Simulation summary

Zr2CS MAX phase in P63/mmc, neutral H interstitial, 32-atom cell, from the pure elements; AM05 (remark: doubtful: it includes the strain energy of another functional's geometry); formation energy: 1.08 eV
Ge7C in C2/m, neutral v(C), 32-atom cell; DFT (PBEsol); density of states within about 0.4 eV of the Fermi level: 0.173 states/eV per atom
Cu3AgI4 in P-43m; PBE0; computed band gap: 3.25 eV
NaLiBi2O6 in R32; DFT (PBEsol) (remark: doubtful); hole mass (harmonic mean over directions): 3.787 m_e
Rb2BiAsO6 in Fm-3m; DFT (PBEsol) (remark: doubtful); Young's modulus (Hill average): 182.8 GPa; Poisson's ratio (Hill average): 0.093; longitudinal speed of sound in a polycrystal: 5.258 km/s
Li2N2SO5 in C2; HSE06 hybrid DFT; computed band gap: 2.56 eV
NiCdZnSn in P3m1; SevenNet-l3i5 (machine-learned potential); formation energy: -0.07 eV per atom
AgAl6 in C2/m, neutral Al-on-Ag antisite, 28-atom cell; DFT (PBEsol); density of states within about 0.4 eV of the Fermi level: 0.360 states/eV per atom
NiAl5 in P2/m, (001) slab, 12.9 Å film; r2SCAN meta-GGA (remark: doubtful: the cells may differ in a second way, such as a distortion that only some of them made, so their differences needn't come from the stated change); surface energy: 0.91 J/m²
Si5Ge7N16 in P1; DFT (PBEsol); computed widest gap near the Fermi level: 3.037 eV; computed gap between filled and empty levels: 3.037 eV
Cr2C (dichromium carbide) in P-3m1, (10-10) slab, 7.3 Å film; DFT (PBEsol) (remark: doubtful); mean distance to the nearest neighbour: 1.917 Å; distance between the film's outermost nuclei: 5.746 Å; shortest distance between two atoms: 1.884 Å
CuPt-ordered GaP0.5As0.5; HSE06@PBE; computed smallest direct gap: 1.475 eV; vs experiment: GaP0.5As0.5 (alloy, F-43m): smallest direct gap = 2.04 eV (polycrystal, 1e+17 carriers per cm³, 300 K, electroreflectance)